Calculated properties

Compound	Functional	Result
trigonal MgCl2 (0001)/rhombohedral B6P (0001)	r2SCAN+rVV10	work of separation 0.222 J/m²; shortest distance across 3.31 Å; interface dipole -0.270 eV
fcc Pb (110)/orthorhombic SrN6 (011)	r2SCAN+rVV10	shortest distance across 2.88 Å; interface dipole 0.221 eV